First-principles data

r2SCAN+rVV10 run on amorphous SiO2 with 4.1 OH/nm², SiHCl3 adsorbed, A = 1.45 nm² per cell (remark: not checked against measurements; one patch of a glass that a learned potential made; the slab has a lower form) finished: energy of molecular adsorption, with negative values meaning bound = -0.62 eV